According to DFT-r2SCAN, Ba2InMg (Imm2) has a frequency of the uppermost In NQR line of 17.6 MHz.